crystal; space group; case; theory; remark; result
wurtzite ZnTe; P63mc; Hg substituting for Zn, 1 in 18; DFT-HSE06; doubtful: it includes the strain energy of another functional's geometry; substitution energy 0.75 eV
Zn2InAl2; I4/mmm; (100) surface, 9.9 Å film; DFT-PBEsol; doubtful; density of states within about 0.2 eV of the Fermi level 0.410 states/eV per atom
Ba5AgZn4; P4/mmm; (110) surface, 11.3 Å film; DFT-PBEsol; -; work function 2.51 eV
Sc3Se; -; (001) film, about 8 Å thick; DFT-r2SCAN; -; theoretical band gap 0.00 eV
indium bismuth sulfide (InBiS2); -; (100) thin film, ~12 Å thick, indexed on the ordered crystal's axes, outermost S replaced by O; DFT-HSE06; doubtful; work function 3.95 eV
Sr2SbBr; I41/amd; (101) surface, 17.5 Å film; DFT-PBEsol; -; surface energy 0.40 J/m²
intermetallic Sc4HfAl2; R-3m, No. 166; (11-20) surface plane, 9.6 Å slab; HISS; -; work function 3.63 eV
HfSnSSe3; Pm; -; r2SCAN+rVV10; -; energy of formation -1.01 eV per atom
ordered In0.5Ga0.5Se0.125Te0.875; Pm, No. 6; aluminum replacing gallium (site 2 of 4), 1/8 substitution; DFT (LDA); doubtful: it includes the strain energy of another functional's geometry; substitution energy -0.13 eV
intermetallic Mn2PtPd; Pmmm, No. 47; (110) surface plane, 8.9 Å slab; MS1; not the ground state; net moment 2.30 μB per atom
CsPO2H2; Pnma; (010) surface, 9.9 Å film; DFT-r2SCAN; -; electron affinity 0.34 eV
As3Se2; R-3m, No. 166; -; DFT (LDA); -; density of states within about 0.4 eV of the Fermi level 0.420 states/eV per atom